DFT results

compound, symmetry, theory, volume [Å³ per atom]
MgCdZnSe3, P3m1, SCAN, 25.6